Computed values

bond scission of adsorbed CNH that gives CN* and H* on ruthenium (0001)
functional: r2SCAN+rVV10//rev-vdW-DF2
remark: the same calculation in rev-vdW-DF2 missed its lab check
Ea from the adsorbed reactant: 0.87 eV